Simulation summary

Fe3PdP2 (space group Pmc21) / DFT-r2SCAN / states at the Fermi level per eV per atom of its element (Fe 3d): 0.36 / states at the Fermi level per eV per atom of its element (Pd 4d): 0.12 / states at the Fermi level per eV per atom of its element (P 3p): 0.076
Sc2RuAl3 (space group P63/mmc) / DFT-r2SCAN / states at the Fermi level per eV per atom of its element (Sc 3d): 0.93 / states at the Fermi level per eV per atom of its element (Ru 4d): 0.62 / states at the Fermi level per eV per atom of its element (Al 3p): 0.31
IrPdGe2 (space group Pmn21) / DFT-r2SCAN / states at the Fermi level per eV per atom of its element (Ir 5d): 0.20 / states at the Fermi level per eV per atom of its element (Pd 4d): 0.072 / states at the Fermi level per eV per atom of its element (Ge 4s): 0.025 / states at the Fermi level per eV per atom of its element (Ge 4p): 0.12
HfTaCr4 (space group F-43m) / DFT-r2SCAN / states at the Fermi level per eV per atom of its element (Hf 5d): 0.24 / states at the Fermi level per eV per atom of its element (Ta 5d): 0.26 / states at the Fermi level per eV per atom of its element (Cr 3d): 0.58
MgAg6Ga5 (space group C2/m) / DFT-r2SCAN / states at the Fermi level per eV per atom of its element (Ag 4d): 0.061 / states at the Fermi level per eV per atom of its element (Ga 4s): 0.13 / states at the Fermi level per eV per atom of its element (Ga 4p): 0.38
Y3ScCu4 (space group P4/mmm) / DFT-r2SCAN / states at the Fermi level per eV per atom of its element (Y 4d): 0.71 / states at the Fermi level per eV per atom of its element (Sc 3d): 0.81 / states at the Fermi level per eV per atom of its element (Cu 3d): 0.092
LaY3Sb4 (space group Cmmm) / r²SCAN+rVV10 / states at the Fermi level per eV per atom of its element (La 5d): 0.12 / states at the Fermi level per eV per atom of its element (La 4f): 0.029 / states at the Fermi level per eV per atom of its element (Y 4d): 0.11 / states at the Fermi level per eV per atom of its element (Sb 5s): 0.00 / states at the Fermi level per eV per atom of its element (Sb 5p): 0.082
CuPdSe2 (space group Pmna) / DFT-r2SCAN / states at the Fermi level per eV per atom of its element (Cu 3d): 0.30 / states at the Fermi level per eV per atom of its element (Pd 4d): 0.14 / states at the Fermi level per eV per atom of its element (Se 4p): 0.30